Computed values

Crystal; Space group; System; Functional; Result
BaVN2; Cmce; 600 K; r2SCAN; "median vg of heat-carrying phonons along the κ_max direction 2.1 km/s; median relaxation time of heat-carrying phonons along the highest-κ direction 2.1 ps"
Mg4RhPtSi2; P-6m2; -; r2SCAN; "ρa(300 K) 5.4 μΩ·cm; ρc(300 K) 220 μΩ·cm"
BaAu2O4; I4_1/a; 300 K; r2SCAN; "percentage ratio of third-order to harmonic forces under classical thermal sampling 15; four-phonon percentage of the total scattering rate of heat-carrying phonons 5; percentage contribution of tunneling to thermal conductivity 2"
triclinic WO3; P-1; 600 K; r2SCAN; "a-axis lattice thermal conductivity of a single 100 nm grain 4.5 W/(m K); b-axis lattice thermal conductivity of a single 100 nm grain 3.5 W/(m K); lattice contribution to the thermal conductivity along c within one grain of size 100 nm 2.9 W/(m K)"